According to hybrid DFT (HSE06), ScPtPd2 (P4/mmm, tetragonal) has an elastic stiffness c13 of 131.5 GPa, an elastic stiffness c33 of 236.4 GPa, an elastic stiffness c44 of 97.80 GPa, a Poisson's ratio (Voigt–Reuss–Hill average) of 0.311, a longitudinal sound velocity vl (polycrystalline) of 4.743 km/s and a shear sound speed (polycrystalline) of 2.483 km/s.
At the PET-OMat-S (machine-learned potential) level, V3WGa2C2 (P3m1, trigonal) shows a minimum optical phonon frequency ω_min at the Γ point (imaginary modes negative) of 85.74 cm-1.